Simulation summary

1. cubic Mg$_{2}$Sn(110) covered by fluorite CaF$_{2}$(110): r2SCAN+rVV10 interface separation energy 0.715 J/m², minimum distance across the interface d$_{min}$ 2.02 Å, interface dipole Δ -2.97 eV
2. cubic SrTiO$_{3}$(110) covered by orthorhombic LaGaO$_{3}$(001), coincidence cell 2: r2SCAN+rVV10 interface separation energy 3.07 J/m², minimum distance across the interface d$_{min}$ 1.92 Å, interface dipole Δ 0.302 eV
3. Pm-3m YMg(100) on P-4m2 Ga2AsP(100) [zincblende (110)], fit 3: r2SCAN+rVV10 (remark: this method failed a lab check: work of separation) interface separation energy 2.57 J/m²
4. P21/c La2Si2O7(011) on Pnma CaTiO3(100), fit 2: r2SCAN+rVV10 interface separation energy 0.950 J/m², minimum distance across the interface d$_{min}$ 2.00 Å, interface dipole Δ -1.87 eV